rev-vdW-DF2 run on NH3 adsorption on the pristine TiN(111) slab with Ti termination, undissociated, 1.08 molecules/nm² finished: shortest bond from adsorbate N to surface Ti = 2.25 Å